- zinc-blende indium monophosphide, P self-interstitial, q = +1, point group Cs: HSE06 at r2SCAN's lattice mean distance from P to 2 P neighbours (for the defect's P, 64-site cell, one k-point) 2.228 Å